DFT results

compound & case & functional & remark & result \\
\hline
gaseous InBr3(NCMe) & name: (acetonitrile)tribromoindium & B2GP-PLYP-D3(BJ)//ωB97X-D3(BJ) & not checked against measurements & vertical ionization energy 9.92 eV; adiabatic ionization energy 9.12 eV; adiabatic electron affinity (the anion is in loosely held pieces) 2.01 eV; anion vertical detachment energy (the anion is in loosely held pieces) 3.78 eV \\
gaseous MgEt2 & name: diethylmagnesium & CCSD(T)//ωB97X-D3(BJ) & not checked against measurements & vertical ionization energy 8.10 eV; adiabatic ionization energy 7.62 eV; adiabatic electron affinity 0.16 eV; anion vertical detachment energy 0.58 eV \\